Calculated properties

When Fr₂KTaTe₄ (No. 121) is calculated with r2SCAN+rVV10 shifted to the HSE06 gap, the long-wavelength refractive index is 2.29, the ε_inf is 5.24, the index of refraction at 589 nm is 2.72, the long-wavelength Δn is 0.017, the refractive-index anisotropy at 589 nm is 0.166 and the direct absorption onset at α = 1 μm⁻¹ is 2.13 eV.

We ran r2SCAN+rVV10 shifted to the HSE06 gap on C₁₀H₁₀N₂O₃ (No. 4) and found that its long-wavelength refractive index is 1.73, its ε_inf is 3.01, its index of refraction at 589 nm is 1.78, its long-wavelength Δn is 0.222, its refractive-index anisotropy at 589 nm is 0.254 and its Abbe value is 24.